Simulation summary

With rev-vdW-DF2 on r2SCAN+rVV10 geometries, we obtain for one Rh adatom on free-standing 1L 1H-MoS₂ with one substitutional Nb (Nb_Mo) (remark: not checked against measurements; assumes that the spin changes freely) a ΔE‡ for passage through the sheet, relative to the landing site of 3.78 eV.
Calculations on a Zn atom (bonded to 4 O at 1.92 to 2.03 Å) in non-crystalline In–Ga–Zn oxide with [In]:[Ga]:[Zn] = 3:1:2 (melt-quench model no. 7, without defects) with LAK on r2SCAN geometries (remark: such values missed their lab check; a learned potential made the glass) yield a ⁶⁷Zn NMR quadrupolar coupling parameter C_Q of 18.5 MHz.
With DFT-r2SCAN, we obtain for a Ga atom (with a share of the trapped electrons; neighbours O at 1.86, 1.91 and 1.97 Å; nearest metal Ga at 2.63 Å; 1.52 Å from the defect) at an O vacancy (charge 0; the missing O was bonded to 2 Ga and 1 Zn; nearest metals Ga at 1.4 Å, Ga at 1.5 Å, Zn at 2.1 Å, Ga at 2.8 Å and Ga at 3.7 Å) in amorphous In-Ga-Zn oxide (In:Ga:Zn = 2:1:1) (remark: not checked against measurements; a learned potential made the glass; with the core hole its sign may differ) an initial-state gallium 1s core-electron binding energy minus its mean value in the film without defects of 0.28 eV and a change in the atom's initial-state Ga 1s binding energy on introducing the defect of 0.17 eV.
With RPBE//rev-vdW-DF2, we obtain for the elementary step CHC* + * → CH* + C* on Ru(0001) a forward barrier E_a,fwd, referenced to the adsorbed reactant of 1.05 eV.
Calculations on Cu₂SnTe₃ in Imm2, orthorhombic (after r2SCAN structural relaxation, unit cell with a < c < b) with r2SCAN + spin-orbit coupling (remark: without dispersion, so weakly bound layers or chains may lie too far apart; its Fermi surface is small, so slight doping could change this greatly; it has a gap, or nearly one, in some functional, so may be no metal) yield a (ρ₀λ)_a, constant mean free path of 171 ×10⁻¹⁶ Ω m², a product of bulk resistivity and electron mean free path for current along b, with constant mean free path of 314 ×10⁻¹⁶ Ω m², a ρ₀λ product along c (constant mean free path approximation) of 232 ×10⁻¹⁶ Ω m² and a ratio λ/⟨σ⟩ of mean free path to direction-averaged conductivity (constant λ) of 225 ×10⁻¹⁶ Ω m².
Calculations on a Cd-for-Si substitution (Cd_{Si}) in 4H-SiC (Si_h site, net magnetic moment 2 μB when the charge is 0 and 1 μB when it is -1) with r2SCAN + one-dimensional multiphonon theory with HSE06 coupling (remark: from an extrapolated curve; other routes probably dominate; such values missed their lab check badly, and real capture can be far faster) yield a direct nonradiative multiphonon hole capture cross section at T = 300 K, initial charge state -1 of 2.4e-15 cm².
Calculations on the reaction O-H* + Hf(NEt2)4 → O-Hf(NEt2)3* + HNEt2 (first ligand exchange) on α-cristobalite SiO2(101) with 4.9 single silanols per nm² (1.63 nm² cell) with r2SCAN+rVV10 (remark: other bonds change too) yield a ΔZPE of reaction (separated reactants → separated products) of 0.06 eV.
Calculations on ZnO (P63mc) with H on 6.25% of the O sites (2.6×10²¹ cm⁻³) (periodic array of neutral dopants, at the undoped r2SCAN lattice, site symmetry 3m, no spin-orbit coupling) with TASK on r2SCAN geometries (remark: the same calculation in HSE06 missed its lab check; another form is close in energy, and other methods may prefer it) yield a calculated change in E_g on adding as many electrons to the undoped host in jellium of -0.145 eV, an optical gap widening in a charged cell of the undoped host with as many extra electrons and a uniform positive background of 1.833 eV, an optical mass m_opt with the donors replaced by host atoms and jellium at the same free-electron count of 0.556 m0 and an intraband plasma frequency of the pure host at equal electron doping with a homogeneous neutralizing background of 2.56 eV.